Computed values

Within r²SCAN+rVV10, the reaction 1/2 Br2(g) → Br(surface) on initially bare Si0.5Ge0.5(100), with buckled dimers (p(2×2)), after adsorbing 9.8 Br per nm² (1.23 nm² cell) (remark: this method missed its lab check on metals; a rebuilt layer, which a real surface needn't reach; one random arrangement of the alloy) is found to have a coverage-averaged reaction energy, 0 → this coverage of -1.74 eV and a mean energy of reaction for raising the coverage from 8.2 per nm² to this value of -0.92 eV.

The etch step *CuCl + *Cl → CuCl2(g) (the Cu is an adatom, and takes Cl from the terrace) on Cu(100) bearing 5.9 terrace Cl per nm² (periodic surface cell, 1.01 nm² in area) was studied in r²SCAN+rVV10 (remark: not checked against measurements; the open-shell product is less sure), where its max_(i<j) (E_j − E_i) along the reaction path, including desorption equals 3.66 eV.